Simulation summary

When the H–Si complex (H_i–Si_B) in c-boron arsenide (charge 0, C3v symmetry, local vibrational mode: the 4th highest of 4, mostly of atoms other than the defect's H, in a phonon gap) is calculated with r2SCAN (remark: its lab check passed, but had no case like this), the harmonic frequency is 378 cm-1 and the ω_harm (²⁸Si → ³⁰Si at one Si 1.53 Å from defect H) is 368 cm-1.
We ran rev-vdW-DF2 on the reaction N2O* → N2* + O* on Ru(0001) precovered with 2.5 acac per nm² (1.59 nm² cell, acac: acetylacetonate) (remark: this method missed its lab check on clean surfaces' barriers) and found that its activation energy from the adsorbed reactant is 0.12 eV, its activation barrier for the back reaction starting from separately adsorbed products is 2.76 eV and its transition-state energy referenced to the vapor-phase reactant is -1.24 eV.
We ran r2SCAN on rocksalt-structured ZnO with substitutional Mn at a cation fraction of 4.17% (fully relaxed, single Zn46Mn2O48 SQS) (remark: the same calculation in HSE06 missed its lab check) and found that its calculated energy band gap (counting any defect levels) is 0.2 eV.
We ran r²SCAN-D4//ωB97X-D3(BJ) on the gas-phase abstraction Si(CH3)3(N(CH3)2) + CF3 → Si(CH2)(CH3)2(N(CH3)2) + CHF3 and found that its heat of reaction ΔH at 298 K is -17.2 kJ mol⁻¹.
When a vanadium atom occupying a La lattice site in hexagonal lanthanum oxide (overall spin moment 3 μB when the defect charge is -1, 4 μB when it is -2, metastable arrangement when it is -2) is calculated with r2SCAN (remark: the host itself traps this carrier about as well; this method missed its lab check), the (-/2-) level relative to the valence band maximum is 4.12 eV and the (-/2-) level's depth below the conduction band minimum is 0.10 eV.
We ran r2SCAN on the 11 O atoms (those within 4 Å of the defect) at an O vacancy (charge 0; the missing O was bonded to 3 Ga; nearest metals Ga at 1.5 Å, Ga at 1.8 Å, Ga at 2.4 Å, Zn at 3.2 Å and Ga at 3.5 Å) in amorphous gallium zinc oxide with an atomic Ga:Zn ratio of 5:1 (remark: not checked against measurements; a learned potential made the glass) and found that its mean O 1s binding energy shift in the initial-state approximation, relative to the same atoms without the defect is 0.00 eV.
We ran B3LYP-D4/C-PCM on the third transition state in the aqueous cleavage of the Si-Si bond of SiH(OSiH3)(SiH3)-SiH3 (a cluster model of silicon's native oxide) by water (helped by NH3) (3 further explicit waters, etchant at 1 mol/L, associative path; at this point: H transfer) and found that its silicon–silicon separation along the bond to the leaving group is 3.986 Å and its unsigned wavenumber of the imaginary mode is 974 cm-1.
We ran r²SCAN with half a core hole on an O atom (neighbours Ga at 1.96 Å (which has 4 O), Ga at 1.97 Å (4 O), In at 2.18 Å (5 O), In at 2.38 Å (6 O); 2.25 Å from the defect) at an O vacancy (charge +2; the missing O was bonded to 1 In and 2 Ga; nearest metals Ga at 2.1 Å, In at 2.3 Å, Ga at 3.1 Å, Ga at 3.5 Å and In at 3.6 Å) in amorphous indium gallium oxide with an atomic In:Ga ratio of 1:5 (remark: such values missed their lab check; a learned potential made the glass) and found that its E_onset(with defect) − E_onset(without defect) for the same atom's O K-edge absorption is 0.33 eV and its centre-of-gravity shift of the O K-edge absorption spectrum with respect to the same atom in the defect-free cell is -0.06 eV.
We ran r²SCAN on r²SCAN+rVV10 geometries on a Si atom (bonded to 3 Cl and Si, and to O of the surface) of intact adsorbed Si2Cl6 on pristine (-111) facet of m-ZrO2 (adsorbate coverage of 0.75 per nm²) (remark: at best metastable, as a reacted form is lower) and found that its ground-state partial charge on Si from Bader analysis is 2.53 e, its Bader atomic charge q(Si) in the core-hole final state, hole charge counted is 1.54 e and its gain in QTAIM electron population of the adsorbate due to the core hole (exaggerates the charge transfer) is 0.30.
We ran r²SCAN ΔSCF on HSE06 geometries on a Si atom (bonded to 1 H at 1.69 Å and 4 Si at 2.34 to 2.54 Å; bonded to the added H; 8.0 Å into the Si from the other interface) at interstitial H (charge -1; 8.9 Å into the Si from the interface) in a stack of SiO2 layer on the (001) surface of silicon (remark: atoms' shifts narrowly missed their lab check; one small model of the interface; the frozen core made Si's shifts 12% too large in test molecules) and found that its defect-induced shift in the Si 2p binding energy of the same atom is -0.49 eV.
We ran r2SCAN on a Pd atom occupying a C lattice site (PdC) in titanium silicon carbide (space group P6_3/mmc) (remark: not checked against measurements) and found that its solution energy of Pd relative to bulk Pd and diamond is 5.30 eV.
We ran HSE06 on a Si atom occupying a Mg lattice site (SiMg) in ordered Mg0.75Cd0.25Te (space group P-43m) (atomically ordered alloy) (remark: spin-orbit coupling matters here, and is left out; a charge may not be stable; the host's gap may be too narrow) and found that its (2+/+) level relative to the valence band maximum is 1.29 eV, its (2+/+) level's depth below the conduction band minimum is 1.46 eV, its (+/0) level relative to the valence band maximum is 1.50 eV and its (+/0) level's depth below the conduction band minimum is 1.26 eV.